Simulation summary

compound, symmetry, system, functional, result, measured
(100)-oriented tetragonal SrCo2Ga2 surface, P4/nmm, slab thickness = 4.2 Å, DFT (PBEsol), mean nearest-neighbour distance 2.446 angstrom; film thickness measured between the outermost atomic centers 2.974 angstrom; minimum atomic pair distance r_min 2.288 angstrom, -
ramsdellite titania, Pnma, -, BLYP+U, calculated largest spacing between adjacent energy levels near the Fermi level 3.134 eV; calculated HOMO-LUMO gap 3.134 eV, TiO2 (phase not stated): band gap = 3.2 eV (pure)